transition-state theory on rev-vdW-DF2//r2SCAN+rVV10 (no better than guessing on published processes) predicts that the initial uptake of HfCl4 after the inhibitor N,N-dimethylaniline (100 Pa; a layer with a one-molecule gap in each cell wherever it stays) on bare Ru(0001) vs. a-HfO2 (6.7 OH/nm²) (precursor at 10 Pa) (remark: this method missed its lab check on sticking probabilities; first steps on ideal surfaces, not a film's selectivity; one patch of a glass that a learned potential made; this approach missed its lab check on selectivity; uptake on HfO2 may be too high; uptake on Ru(0001) may be too high) has a lg of the substrate-to-substrate uptake rate ratio, Ru(0001) divided by HfO2, T = 150 °C of 0.0, a lg of the substrate-to-substrate uptake rate ratio, Ru(0001) divided by HfO2, T = 250 °C of 0.0 and a lg of the substrate-to-substrate uptake rate ratio, Ru(0001) divided by HfO2, T = 350 °C of 0.0.